Computed values

gas-phase dissociation Ru(allyl)Cl(CO)2 → Ru(allyl)(CO)2 + Cl / PBE0-D3(BJ)//ωB97X-D3(BJ) (remark: not checked against measurements) / bond dissociation energy at 0 K 3.03 eV
gas-phase dissociation BMe2(NH2) → BMe(NH2) + CH3 / ωB97M-V//ωB97X-D3(BJ) (remark: not checked against measurements) / bond dissociation energy at 0 K 4.51 eV
gas-phase SiBr3I fragmenting into SiBr2I and atomic bromine / ωB97M-V//ωB97X-D3(BJ) (remark: not checked against measurements) / bond dissociation energy at 0 K 3.69 eV
gas-phase FCO fragmenting into CO and atomic fluorine / ωB97M-V//ωB97X-D3(BJ) (remark: not checked against measurements) / bond dissociation energy at 0 K 1.47 eV
gas-phase dissociation SrCp2 → SrCp + Cp / PBE0-D3(BJ)//ωB97X-D3(BJ) (remark: not checked against measurements) / bond dissociation energy at 0 K 3.71 eV
gas-phase dissociation Al(tBu)Cl2 → AlCl2 + tBu / B2GP-PLYP-D3(BJ)//ωB97X-D3(BJ) (remark: not checked against measurements) / bond dissociation energy at 0 K 2.98 eV
gas-phase dissociation Ir(hfac)(C2H4) → Ir(hfac) + C2H4, hfac: hexafluoroacetylacetonato / B2GP-PLYP-D3(BJ)//ωB97X-D3(BJ) (remark: not checked against measurements) / bond dissociation energy at 0 K 2.55 eV
gas-phase NHF2 fragmenting into NF2 and atomic hydrogen / CCSD(T)//ωB97X-D3(BJ) (remark: not checked against measurements) / bond dissociation energy at 0 K 3.12 eV